We ran r2SCAN+rVV10 on a 5-layer stack of InSe in AbbA BccB AbbA BccB CaaC stacking (stacking notation starts at the bottom, capitals mark anions) (remark: not checked against measurements) and found that its site-averaged electrostatic potential difference φ_5 − φ_4 (layers indexed bottom to top) is -15.5 mV and its net electron transfer from layer 4 to the overlying layer 5 is 0.43 ×10¹² cm⁻².